Simulation summary

1. HgSrSi [P6<sub>3</sub>/mmc, no. 194]: LDA volume 24.4 Å3/atom
2. Y3AlN [Pm-3m], +0.8% biaxial strain in the (111) plane: BLYP density of states within about 0.2 eV of the Fermi energy 0.431 states/eV per atom, strain energy per atom 1.609 meV per atom, average in-plane stress (tensile positive) 1.355 GPa
3. NiNb<sub>2</sub>Si<sub>2</sub> [Immm, no. 71]: SevenNet-0 (machine-learned potential) volume 14.5 Å3/atom
4. Pd<sub>3</sub>TeS<sub>4</sub>Se [R3, no. 146]: r2SCAN+D3(BJ) formation energy per atom -0.32 eV/atom
5. Zn<sub>4</sub>MoTa [F-43m, no. 216], on the lattice of ZrMoZn4: r2SCAN resistivity ρ at 300 K 41.8 micro-ohm cm
6. Au<sub>3</sub>Ti [Fmmm, no. 69]: HSE03 calculated band-gap energy 0.00 eV
7. Mg<sub>2</sub>Pt<sub>4</sub>Y<sub>3</sub>Ca [C2, no. 5]: r2SCAN (remark: without LO-TO splitting) highest Γ-point phonon frequency 314 cm^-1
8. AlAuOSe [Cmme]: r2SCAN formation energy per atom -1.04 eV/atom
9. NaF2 [C2/m]: PBEsol calculated band-gap energy 1.38 eV
10. Na3InI2Cl4 [P-1], +1% biaxial strain in the (001) plane: HSE06 calculated band-gap energy 3.10 eV
11. ordered HgSe<sub>0.8</sub>Te<sub>0.2</sub> [R3m, no. 160], -2.4% uniaxial strain along [0001]: LDA strain energy per atom 2.510 meV per atom, applied uniaxial stress (σ > 0 for tension) -1.103 GPa
12. stannite-type AZTS: PET-OMat-S (machine-learned potential) Γ-point frequency of the computational cell's topmost phonon branch 320.1 cm^-1
13. L12 TiAl3 [Pm-3m]: PBEsol resistivity ρ at 300 K 10.9 micro-ohm cm; vs measured: TiAl3 (phase not stated): resistivity 16.5 μΩ cm (fused sample)
14. AgScSeTe [R-3m, no. 166], at 1.5 GPa: PBEsol (remark: without LO-TO splitting) highest Γ-point phonon frequency 231 cm^-1
15. BiAlZnTe [Cm, no. 8]: PET-MAD-S 1.6+D3(BJ) (machine-learned potential) Γ-point frequency of the computational cell's topmost phonon branch 304.7 cm^-1
16. MnP-type nickel monogermanide, +1.6% biaxial strain in the (010) plane: mBEEF density of states within about 0.2 eV of the Fermi energy 0.315 states/eV per atom
17. AlWMo<sub>2</sub> [Fm-3m, no. 225]: PBEsol bulk modulus B<sub>0</sub> 239 GPa
18. AgYBaS<sub>2</sub>Te [Cmcm, no. 63]: r2SCAN (remark: doubtful) average high-frequency dielectric constant 6.077, polarization-averaged long-wavelength refractive index 2.465
19. Ta2ZrGe6 [C222]: r2SCAN calculated band-gap energy 0.00 eV
20. CaMg3Se4 [Cm], at 1 GPa: HSEsol calculated band-gap energy 2.66 eV
21. Cu<sub>2</sub>V [Immm, no. 71]: RPA@r2SCAN formation energy per atom 0.12 eV/atom
22. ordered InP<sub>0.2</sub>As<sub>0.6</sub>Sb<sub>0.2</sub> [Imm2, no. 44]: PET-MAD-S 1.6+D3(BJ) (machine-learned potential) minimum optical phonon frequency ω<sub>min</sub> at the Γ point (imaginary modes negative) 38.70 cm^-1, average κ<sub>L</sub> at 300 K 12.53 W/m·K, orientation-averaged phonon thermal conductivity at 300 K for isotopically pure material 12.56 W/m·K
23. MgIn2GeN4 [I-42m], -1.5% biaxial strain in the (100) plane, other dimensions held: LDA calculated minimum direct band gap 1.061 eV
24. ScCu5 [P6/mmm]: PBEsol (remark: without LO-TO splitting) highest Γ-point phonon frequency 329 cm^-1